We ran r2SCAN meta-GGA on orthorhombic Gd(SeO₄)F (Pnma) and found that its dNN(Se–O) is 1.62 Å and its dNN(Gd–F) is 2.23 Å.
We ran r2SCAN+rVV10 on NaPSe4 (Ama2) and found that its dNN(P–Se) is 2.16 Å and its dNN(Na–Se) is 2.82 Å.
We ran r2SCAN meta-GGA on Sc3Cu2Zn (P4/mmm) and found that its dNN(Sc–Cu) is 2.79 Å and its dNN(Sc–Zn) is 2.88 Å.
We ran r2SCAN meta-GGA on rhombohedral Ta₂Co₃Zn₂ (R3̄m) and found that its dNN(Co–Zn) is 2.42 Å and its dNN(Ta–Co) is 2.42 Å.